Formula, Space group, Theory, Refractive index n (λ → ∞), High-frequency relative permittivity, Index of refraction at 589 nm, Δn (long-wavelength limit), Birefringence at 589 nm, Direct absorption onset at α = 1 μm⁻¹ [eV]
Sr2TaVO6, P21/c, r2SCAN+U shifted to the HSE06 gap, 2.13, 4.52, 2.22, 0.046, 0.092, 2.90